Simulation summary

Within DFT-PBE, LuInSi₂O₇ (space group C2) is found to have a mean electron effective mass of 0.44 electron masses.
Within DFT-PBEsol, a 2D sheet of Sb₂SeTe₂ (biaxially strained in plane by +0.75%) is found to have a mean electron effective mass of 0.10 electron masses.
GeSi2 (space group P3m1) was studied in PW91, where its mean electron effective mass equals 0.28 electron masses.
ScIn2AlN4 (space group Cmmm) was studied in vdW-DF-cx, where its mean electron effective mass equals 0.14 electron masses.
8H-ZnS (biaxial ε_∥ = -1%, (101̄0) plane) was studied in DFT (LDA), where its mean electron effective mass equals 0.16 electron masses. Measurements on unstrained ZnS (phase not stated) find an electron mass of 0.28 m_e (300 K).
Cs₂SeBr₃I₃ (space group R3m) was studied in DFT-PBE (remark: doubtful), where its mean electron effective mass equals 0.32 electron masses.
Within PBE+D3, CuAu-ordered GaP₀.₅As₀.₅ (biaxial ε_∥ = -1.6%, (001) plane) is found to have a mean electron effective mass of 0.06 electron masses.
Ga₅AlN₆ (space group R3) (+1.6% uniaxial strain parallel to [0001]) was studied in DFT-PBE, where its mean electron effective mass equals 0.18 electron masses.
SnSe (space group Cmcm) (-1.5% uniaxial strain along [100], other dimensions held) was studied in DFT-r2SCAN, where its mean electron effective mass equals 0.22 electron masses.
Within DFT (LDA), hexagonal diamond Si is found to have a mean electron effective mass of 0.27 electron masses. In experiments on Si (phase not stated), the electron mass is 0.19 m_e (light electrons (smaller of two masses)).
Within DFT (LDA), Mg₂GaAl₃O₈ (space group C2/m) (biaxial ε_∥ = -2.4%, (100) plane) is found to have a mean electron effective mass of 0.34 electron masses.
Y₃Sc₃GaN₇ (space group R3m) was studied in DFT-PBEsol (remark: doubtful: the gap is so narrow that the bands may be inverted), where its mean electron effective mass equals 0.26 electron masses.
greenockite (CdS) was studied in DFT (LDA), where its mean electron effective mass equals 0.10 electron masses. As measured, CdS (P63mc) has an electron mass of 0.208 m_e (wurtzite).
Within DFT-r2SCAN, SrAl₂TiO₆ (space group P4/mmm) is found to have a mean electron effective mass of 0.99 electron masses.
Within DFT-PBEsol, PbMg5S3Se3 (space group Cm) (at 4 GPa) is found to have a mean electron effective mass of 0.32 electron masses.
KBiHf₂O₆ (space group I4̄2m) was studied in DFT-PBEsol, where its mean electron effective mass equals 0.45 electron masses.
β-GaSe (space group P63/mmc) (+3.38% shear strain between [1-100] and [0001]) was studied in PBE+D3(BJ), where its mean electron effective mass equals 0.11 electron masses. Experimentally, unstrained GaSe (hexagonal, P63/mmc) has an electron mass of 1.6 m_e (along c).
Within DFT-r2SCAN, LuPb2SbO6 (space group P4/mmm) is found to have a mean electron effective mass of 0.42 electron masses.
MgZn₂In₂O₆ (space group R3m) (biaxial ε_∥ = +2.4%, (0001) plane) was studied in DFT-PBEsol, where its mean electron effective mass equals 0.18 electron masses.
Within DFT-PBEsol, Mg₂ZnO₃ (space group C2/m) (biaxial ε_∥ = -3%, (010) plane) is found to have a mean electron effective mass of 0.30 electron masses.
Within DFT-PBEsol, RbYCdN₂ (space group P222) is found to have a mean electron effective mass of 0.29 electron masses.
Within DFT (LDA), SnGe₃SSe₃ (space group Pm) (under 4 GPa pressure) (remark: doubtful: the gap is so narrow that the bands may be inverted) is found to have a mean electron effective mass of 0.16 electron masses.
Within DFT-PBEsol, La₅LuO₉ (space group Cm) is found to have a mean electron effective mass of 1.54 electron masses.
CaBaTi₂O₆ (space group P4/mmm) (lattice parameters set to CaPbTi₂O₆ values) was studied in PBEsol+U, where its mean electron effective mass equals 0.59 electron masses.
Within DFT-PBE, Li₂BiNbO₆ (space group R3) (ε_biax = +2% in the (101̄0) plane, all other strains zero) (remark: doubtful) is found to have a mean electron effective mass of 0.82 electron masses.
ferroelectric orthorhombic ZrO₂ was studied in DFT-PBEsol (remark: doubtful), where its mean electron effective mass equals 1.92 electron masses.
AlB3N4 (space group Imm2) (at 4 GPa) was studied in PBE+D3(BJ), where its mean electron effective mass equals 0.49 electron masses.
Ga₇As₆Sb (space group I4̄m2) (biaxial ε_∥ = -1.6%, (001) plane) was studied in DFT-PBEsol (remark: doubtful: the gap is so narrow that the bands may be inverted), where its mean electron effective mass equals 0.02 electron masses.
YScSi₂O₇ (space group C2) (ε_biax = +1.6% in the (100) plane, all other strains zero) was studied in DFT-PBEsol, where its mean electron effective mass equals 1.98 electron masses.
ordered Sn₀.₂Si₀.₈C (space group R3m) (ε_biax = +1% in the (0001) plane, all other strains zero) was studied in DFT-PBE, where its mean electron effective mass equals 0.38 electron masses.
CsAsF₆ (space group R3̄) was studied in RPBE, where its mean electron effective mass equals 1.33 electron masses.
BrF₃ (space group Cmc2₁) was studied in r2SCAN+D3(BJ), where its mean electron effective mass equals 1.46 electron masses.